La5 Sb8 Th3 (R$\bar{3}$m) by r²SCAN → lowest principal resistivity ρ$_{min}$ at 300 K (phonon scattering only) 22.71 μΩ-cm
In1 Mg3 (R$\bar{3}$m) by r²SCAN → lowest principal resistivity ρ$_{min}$ at 300 K (phonon scattering only) 10.41 μΩ-cm
In2 Sb1 Se1 (P4/mmm) by PBEsol → lowest principal resistivity ρ$_{min}$ at 300 K (phonon scattering only) 19.59 μΩ-cm, ratio of the largest to the smallest principal resistivity 1.02, resistivity due to phonon scattering at 77 K, calculated with Ziman's formula 4.05 μΩ-cm, phonon-limited temperature coefficient of resistivity α (300 K) 0.345 % per K, Drude relaxation time at 300 K 6.8 fs, DFT-PBEsol intraband plasma frequency 6.04 eV
B1 La1 N1 Ni1 (P4/nmm) by PBEsol → lowest principal resistivity ρ$_{min}$ at 300 K (phonon scattering only) 18.73 μΩ-cm, ratio of the largest to the smallest principal resistivity 2.37, resistivity due to phonon scattering at 77 K, calculated with Ziman's formula 2.66 μΩ-cm, phonon-limited temperature coefficient of resistivity α (300 K) 0.418 % per K, Drude relaxation time at 300 K 9.6 fs, DFT-PBEsol intraband plasma frequency 4.69 eV